Simulation summary

At the DFT-HSE06 level, a neutral hydrogen interstitial (H_i) in Sc2Te (I4/mmm) (30-atom host supercell) shows a N(E) within ~0.4 eV of EF of 0.679 states/eV per atom. At the optB88-vdW level, W4Cr9 (R-3m) shows a N(E) within ~0.4 eV of EF of 1.150 states/eV per atom. According to DFT-PBEsol, a cadmium substitutional on silver (CdAg) (next to 8 Ag and 4 Sn) in Ag7In2Ga2Sn (Cmmm) (site fraction 1/14) has a N(E) within ~0.4 eV of EF of 0.315 states/eV per atom. According to DFT-PBEsol, a neutral nitrogen interstitial (N_i) in CsCl-type CaPd (Pm-3m) (32-atom host supercell) has a N(E) within ~0.4 eV of EF of 0.376 states/eV per atom. At the DFT-HSE06 level, Bi substituting for In in In2AlTe4 (I-42m) (1 in 8) (remark: doubtful: it relaxed to a cell whose proportions differ from the given one's by over 8%) shows a N(E) within ~0.4 eV of EF of 0.212 states/eV per atom. According to r2SCAN+D3(BJ), the neutral selenium vacancy (VSe) (site 5 of 9) in Hf4TaSSe9 (P1) (30-atom host supercell) has a N(E) within ~0.4 eV of EF of 0.213 states/eV per atom. According to DFT-r2SCAN, Pt8GaCu7 (C2/m) (closely spaced dopants) has a N(E) within ~0.4 eV of EF of 0.448 states/eV per atom. According to DFT-PBEsol, a neutral carbon interstitial (C_i) in Hf4Mn (I4/m) (25-atom host supercell) has a N(E) within ~0.4 eV of EF of 0.951 states/eV per atom. At the DFT-PBEsol level, a copper substitutional on palladium (CuPd) in TaPd2 (Immm) (site fraction 1/18) shows a N(E) within ~0.4 eV of EF of 0.567 states/eV per atom. According to DFT-PBEsol, a lead substitutional on indium (PbIn) in ordered ZrPdAgIn0.5Al0.5 (P-4m2) (site fraction 1/4) has a N(E) within ~0.4 eV of EF of 0.383 states/eV per atom. At the DFT-PBEsol level, Nb2VW (P4/mmm) (remark: not the ground state; doubtful) shows a N(E) within ~0.4 eV of EF of 1.200 states/eV per atom. According to DFT-HSE06, a neutral H interstitial in Sc4Ru3Co (I4/mmm) (32-atom cell) has a N(E) within ~0.4 eV of EF of 0.451 states/eV per atom. At the DFT-PBEsol level, a tellurium substitutional on iodine (TeI) in AgCu2I4 (I-4) (site fraction 1/20) shows a N(E) within ~0.4 eV of EF of 0.680 states/eV per atom. According to vdW-DF3-opt1, a cadmium substitutional on gallium (CdGa) (9-fold site) in YPd6Ga4 (P-6m2) (site fraction 1/12) has a N(E) within ~0.4 eV of EF of 0.405 states/eV per atom. According to N12, a neutral oxygen interstitial (O_i) in Pd2CuAl3 (P-3m1) (36-atom host supercell) has a N(E) within ~0.4 eV of EF of 0.238 states/eV per atom. At the DFT-PBEsol level, a neutral Ga-on-In antisite (site 1 of 4) in In4Ga2N5As (P1) (24-atom cell) shows a N(E) within ~0.4 eV of EF of 0.082 states/eV per atom.